Compound & Case & Theory & Remark & Result \\
\hline
adsorbate-free monoclinic ZrO2(-111) & one impact of a neutral 25 eV Ar atom, incident along the normal, on a line that passes 0.79 Å from O 1.2 Å below the top and 1.61 Å from Zr 1.2 Å below the top, slab at 0 K & r2SCAN molecular dynamics & one trajectory, not a mean & maximum depth d_max of Ar below the topmost host atom (negative above it) 0.81 Å; projectile–O distance of closest approach 1.72 Å; projectile–Zr distance of closest approach 1.87 Å; maximum O recoil energy in the slab 7.63 eV; maximum Zr recoil energy in the slab 3.92 eV \\
Si(100)-(2×1), with one Cl on each dimer atom & one impact of a neutral 75 eV Ar atom, incident along the normal, on a line that passes 1.91 Å from Si 1.2 Å below the top and 0.14 Å from Si 2.5 Å below the top, slab at 0 K & PBEsol molecular dynamics & not checked against measurements; one trajectory, not a mean & maximum depth d_max of Ar below the topmost host atom (negative above it) 4.25 Å; largest energy transferred to a single slab atom 62.17 eV \\
pristine molybdenum (110) surface & one impact of a neutral 50 eV Ar atom, incident at 55° from the normal, on a line that passes 1.26 Å from Mo at the top and 1.00 Å from Mo at the top, slab at 0 K & r2SCAN molecular dynamics & one trajectory, not a mean & maximum depth d_max of Ar below the topmost host atom (negative above it) -1.10 Å; projectile–Mo distance of closest approach 1.53 Å; maximum Mo recoil energy in the slab 11.56 eV \\
clean TiN(100) surface & one impact of a neutral 25 eV Ar atom, incident along the normal, on a line that passes 0.63 Å from N at the top and 1.49 Å from Ti 0.2 Å below the top, slab at 0 K & r2SCAN molecular dynamics & one trajectory, not a mean & maximum depth d_max of Ar below the topmost host atom (negative above it) -0.54 Å; projectile–N distance of closest approach 1.72 Å; projectile–Ti distance of closest approach 1.80 Å; maximum Ti recoil energy in the slab 4.12 eV; maximum N recoil energy in the slab 4.99 eV \\
fluorinated monoclinic HfO2(-111), with 18.3 F per nm² & one impact of a neutral 25 eV Ar atom, incident along the normal, on a line that passes 1.88 Å from F 1.8 Å above the top and 1.18 Å from F 1.2 Å above the top, slab at 0 K & r2SCAN molecular dynamics & one trajectory, not a mean & maximum depth d_max of Ar below the topmost host atom (negative above it) -0.73 Å; projectile–F distance of closest approach 1.72 Å; projectile–Hf distance of closest approach 2.25 Å; projectile–O distance of closest approach 2.71 Å \\